| formula | space group | functional | reflectivity at 450 nm [%] | reflectivity at 550 nm [%] | reflectivity at 633 nm [%] | reflectivity at 650 nm [%] |
|---|---|---|---|---|---|---|
| Nb₆InAl | Pm3̄ | DFT-r2SCAN | 58 | 56 | 60 | 60 |
| Ni₂Rh₂AsP | P4mm | DFT-r2SCAN | 48 | 52 | 54 | 53 |
| LaYPd₄ | Cmcm | DFT-r2SCAN | 46 | 46 | 45 | 45 |
| EuPdTeO₆ | P312 | DFT-r2SCAN | 21 | 17 | 15 | 14 |
| ScZrCo₂ | Fm3̄m | DFT-r2SCAN | 53 | 47 | 45 | 45 |
| Sr2RuGaN | P4/mmm | DFT-r2SCAN | 64 | 68 | 66 | 66 |
| Ba₂Si₃ | Cmcm | DFT-r2SCAN | 41 | 31 | 28 | 29 |
| HfMoGa | Imma | DFT-r2SCAN | 56 | 55 | 57 | 57 |